Computed values

r2SCAN+rVV10//rev-vdW-DF2 run on Ru(chd)(CO)3 adsorbed on Ru(10-15) precovered with 11.8 H per nm², 1.69 nm² cell, chd: 1,3-cyclohexadiene (remark: the same calculation in rev-vdW-DF2 missed its lab check on clean surfaces; an adsorbed state may be short-lived) finished: chemisorption or physisorption energy (negative if bound) = -2.88 eV
DD-PBE0 on HSE06 geometries run on HfSiO4 (I41/amd), Si on Hf's site next to a vacancy of O, charge +1, spin 1/2, about Cs symmetry, nucleus: O with 1 Si at 1.62 Å and 2 Hf at 2.12 to 2.28 Å, 1.62 Å from the atom with the most spin, mean of 2 alike (remark: this charge is never the stable one) finished: a_iso(¹⁷O) = -34.3 MHz, ¹⁷O dipolar hyperfine coupling T (A∥ = a_iso + 2T) = -9.42 MHz, CQ(¹⁷O) = -3.08 MHz, Voronoi spin population of the atom = 0.055 electrons
r2SCAN+rVV10 run on bare Mo(110), band of the skeletal bend at CH bonded to two C and two Mo (2 modes per cell) at the reacting site after the step RuCp2 → Ru(C5H5)* + C5H5*, 1.1 nm² cell (remark: such values missed their lab check in r2SCAN+rVV10; the product may have lower forms) finished: harmonic wavenumber of the lowest mode in the band = 566 cm-1, max. harmonic freq. in the band = 573 cm-1
r2SCAN+rVV10 run on SiMe4 adsorbed on GaN(0001), with OH on three in four of the top Ga atoms and H2O on the rest, coverage 0.95 per nm², intact (remark: the slab has an unscreened polarization field; the surface is metastable, as it has a lower form) finished: shortest nonbonded H···H distance between adsorbate and surface = 1.98 Å
PBEsol on HSE06 geometries run on wurtzite ZnO (P63mc, No. 186), Va_O–S_O center, charge +1, spin 1/2, about Cs symmetry, nucleus: Zn with 2 O at 1.93 Å and 1 S at 2.24 Å, with the most spin (remark: this charge is never the stable one; the isotropic part lacks core polarization) finished: isotropic hyperfine coupling constant of ⁶⁷Zn = 85.3 MHz, ⁶⁷Zn anisotropic hyperfine constant b (A∥ = a + 2b) = 6.92 MHz
harmonic transition-state theory on optB88-vdW//rev-vdW-DF2 run on decomposition of chemisorbed or physisorbed SiF2I to surface-bound SiFI and F on Co/Si-terminated CoSi2(110) (remark: the same calculation in rev-vdW-DF2 missed its lab check on barriers) finished: log10 of the forward rate constant in s⁻¹ at 200 °C = 3.9, log10 of the forward rate constant in s⁻¹ at 300 °C = 5.5, log10 of the forward rate constant in s⁻¹ at 400 °C = 6.5, lg(k_rev/s⁻¹) at 300 °C, site-normalised, unit coverages = 9.8
r2SCAN+rVV10 run on SiO2(101) (α-cristobalite, 4.9 single silanols/nm²), reaction O-SiH2(NHtBu)* + N2O → O-SiH(NHtBu)(OH)* + N2 (oxidant's insertion; following O-H* + SiH2(NHtBu)2 → O-SiH2(NHtBu)* + tBuNH2; the grafted Si is bonded to one O of the surface), 1.63 nm² cell (remark: not checked against measurements) finished: reactant adsorption energy (negative if bound) = -0.32 eV, net energy change from isolated reactants to isolated products = -4.23 eV, relative energy of the adsorbed product state before desorption (separated reactants = 0) = -4.39 eV, energy required to desorb the gaseous product = 0.16 eV
DFT (r2SCAN) run on amorphous In-Zn oxide (In:Zn = 5:1), In atom (bonded to 6 O at 2.08 to 2.58 Å), defect-free, quenched sample 7 (remark: such values missed their lab check, which had only other elements; a learned potential made the glass) finished: ¹¹⁵In C_Q = -252 MHz, η (EFG) = 0.77
hybrid DFT (HSE06) run on wurtzite AlN (P63mc, No. 186), Sr_Al, charge 0, spin 1/2, about Cs symmetry, nucleus: Sr with 5 N at 2.28 to 2.95 Å, part of the defect, 2.28 Å from the atom with the most spin (remark: the isotropic part lacks core polarization) finished: ⁸⁷Sr A-tensor principal component with the smallest absolute value = 6.36 MHz, intermediate-magnitude principal value of the ⁸⁷Sr hyperfine tensor = 6.49 MHz, ⁸⁷Sr principal hyperfine coupling constant of largest magnitude = -40.0 MHz
DFT (r2SCAN) run on Zn2SnO4 (P4122) with 6.25% Sb substitution for Zn (1.5×10²¹ cm⁻³), periodic array of neutral dopants, site beside 4 O, at the undoped r2SCAN lattice, site symmetry 2 (remark: not checked against measurements) finished: average first-shell distance around antimony = 2.133 Å, shortest Sb nearest-neighbor distance = 2.072 Å, longest Sb nearest-neighbor bond length = 2.194 Å, Sb off-center displacement = 0.05 Å, mean nearest-neighbour distance at the substitution site in the pristine host = 1.994 Å, average relative change in lattice parameter for an unconstrained cell = 0.846 %
DD-PBE0 on HSE06 geometries run on BN (F-43m), Ni on B's site, charge 0, spin 3/2, about Td symmetry, nucleus: N with 3 B at 1.53 Å and 1 Ni at 1.79 Å, 1.79 Å from the atom with the most spin, mean of 4 alike finished: isotropic part of the nitrogen-14 hyperfine tensor = 5.74 MHz, nitrogen-14 anisotropic hyperfine parameter (A∥ − a)/2 = 3.91 MHz, ¹⁴N NQCC = -0.58 MHz, Voronoi spin population of the atom = 0.219 electrons
harmonic transition-state theory on RPBE//rev-vdW-DF2 run on reaction Rh(cod)(Cp)* → Rh(cyclo[CCHCHCHCH])(cod)* + H* on Rh(211) precovered with 7.3 CO per nm², 1.78 nm² cell, cod: 1,5-cyclooctadiene (remark: an adsorbate's ring lies on the surface, and has nearly left its metal; may be too fast, as any rise to the separated fragments isn't counted; the reactant is unbound in this method, so this means little) finished: log10 of the forward rate constant in s⁻¹ at 200 °C = -5.4, log10 of the forward rate constant in s⁻¹ at 300 °C = -2.2, log10 of the forward rate constant in s⁻¹ at 400 °C = 0.0
optB88-vdW on rev-vdW-DF2 geometries run on pristine Ta(110), ordered monolayer of the carboxylic acid C7H6O2 (R-COOH → RCOO* + ½ H2, R = phenyl), 3.72 molecules per nm², 2 per cell (remark: not checked against measurements; a carboxylate has bent over, and binds through its carbon too) finished: grafting energy per molecule from the vapour onto the ungrafted surface (favourable when negative) = -3.81 eV
ωB97M-V/SMD//B3LYP-D4 run on reaction in which Br2 in water oxidizes the aluminum–phosphorus bond of the AlP model cluster Al(OH)2(H2O)-PH2, 3 further explicit waters, etchant at 1 mol/L, multistep oxidation (remark: this method missed its lab check; includes the metal's uptake of water; the metal may hold too few waters) finished: Eel(reactant complex) − Eel(separated reactants) = -63.4 kJ mol⁻¹, electronic energy of the intermediate relative to the separated reactants (with the bond whole and no new group other than water on the metal after the oxidant has split) = -286.1 kJ/mol, electronic energy of the post-reactive complex measured from the reactants at infinite separation = -436.8 kJ mol⁻¹
PBE0-D3(BJ)//ωB97X-D3(BJ) run on gas-phase dissociative ionization e⁻ + As(NEt2)2(OH) → As(NEt2)(OH)⁺ + NEt2 + 2 e⁻ (remark: not checked against measurements) finished: thermochemical threshold at 0 K = 8.49 eV
PBE0-D3(BJ)/SMD//B3LYP-D4 run on the aqueous cleavage of the Ge-Si bond of GeH(SiH3)(OH)-SiH3 (a cluster model of SiGe) by water (helped by NH3), 3 further explicit waters, etchant at 1 mol/L, associative path (remark: this method missed its lab check; in ωB97M-V/SMD it lies below a neighboring minimum, so is no barrier from that side) finished: ΔG at 25 °C from the separated reactants to the first transition state (Ge–O bond formation with hydrogen transfer) = 41.8 kJ mol⁻¹
B3LYP-D4/C-PCM with no outer waters run on aqueous [Ge(C6H4O2)2(OH)2]²⁻, octahedral, singlet, ligand bound by 4 phenolic O; ligand, in any protonation state: catecholate finished: O-H bond distance (most positive H) = 0.967 Å, zero point energy EZP = 528.5 kJ mol⁻¹, co-ordination number of the germanium centre = 6
rev-vdW-DF2 run on Cl transfer to the surface (TiCl4* → TiCl3* + Cl*) on the Al-terminated Al3Ti(110) slab with a preadsorbed H layer of 17.1 atoms nm⁻², 1.4 nm² cell (remark: the search may have missed a lower arrangement of the layer) finished: Ti-Cl bond length in the transition state (breaking bond) = 2.70 Å, TS imaginary mode frequency with a frozen slab (absolute value) = 31 cm-1, net Bader charge on the adsorbate in the activated complex = -0.83 e, ΔE_ZPE‡ for the forward reaction = 0.00 eV
hybrid DFT (HSE06) run on MgO (Fm-3m, No. 225), N_O–B_Mg center, charge -1, spin 1/2, about Cs symmetry, nucleus: O with 1 B at 1.50 Å and 5 Mg at 2.10 to 2.35 Å, 1.5 Å from the atom with the most spin (remark: this charge is never the stable one) finished: oxygen-17 hyperfine interaction tensor eigenvalue closest to zero = -86.4 MHz, intermediate-magnitude principal value of the ¹⁷O hyperfine tensor = -88.4 MHz, principal component of A(¹⁷O) with the largest absolute value = -111 MHz, core spin-polarisation contribution to A_iso(¹⁷O) = 3.73 MHz
LAK on r2SCAN geometries run on amorphous indium gallium zinc oxide with an atomic ratio of In:Ga:Zn = 3:2:1, O atom (bonded to 2 Ga and 1 Zn; 3.01 Å from the defect) at an O vacancy (charge +2; the missing O was bonded to 1 In, 1 Ga and 2 Zn; nearest metals In at 2.2 Å, Zn at 2.3 Å, Ga at 2.5 Å, Zn at 2.6 Å and In at 3.6 Å) (remark: such values missed their lab check; a learned potential made the glass; includes a lasting rearrangement of the glass) finished: ¹⁷O NMR quadrupolar coupling parameter C_Q = 5.71 MHz
rev-vdW-DF2//r2SCAN+rVV10 run on mixed Br/F-terminated Si(100)-(2×1), made from the one-Br-per-dimer-atom surface by replacing 6.8 Br per nm² with F, reaction Br(surface) + 1/2 F2(g) → F(surface) + 1/2 Br2(g), 1.18 nm² cell (remark: r2SCAN+rVV10 missed its lab check on metals) finished: mean differential reaction energy over the range from zero to this coverage = -2.35 eV
ωB97X-D3(BJ) run on gas-phase abstraction SiH(N(CH3)2)3 + H → Si(N(CH3)2)3 + H2 finished: reaction entropy change ΔS at 298 K and a pressure of 1 bar = 36.3 J/(mol K)
PBE0-D3(BJ) on r2SCAN+rVV10 geometries run on vitreous MgSiO3, reaction Si-O + HCl → Si-Cl + H-O of one molecule with one Si-O bond, at one 1.6 Å bond picked as typical, with the attacked Si bonded to 4 O, and the leaving O to 1 Si and 2 Mg at angles of 103° and 137° to the bond (remark: the same calculation in r2SCAN+rVV10 missed its lab check on reaction energies; a learned potential made the glass; other bonds change too; the search is unsure in glasses with a metal; the molecule splits at another bond first; counted from a lower form of the glass) finished: reaction energy ΔE referenced to the isolated molecule and the bare glass, negative if favorable = 0.23 eV
DD-PBE0 on HSE06 geometries run on zinc-blende GaP (F-43m), Mg on Ga's site next to interstitial H, charge -1, spin 1/2, about Cs symmetry, nucleus: P with 1 H at 1.55 Å, 3 Ga at 2.34 to 2.49 Å and 1 Mg at 2.49 Å, 2.49 Å from the atom with the most spin (remark: this charge is never the stable one; the isotropic part lacks core polarization) finished: A_iso(³¹P) = 487 MHz, ³¹P anisotropic hyperfine coupling constant b (A∥ = a + 2b) = -23.3 MHz